Simulation summary

Task: estimate the PBEsol result for MgLaY (I4mm).
Answer: V/N 30.0 Å³ per atom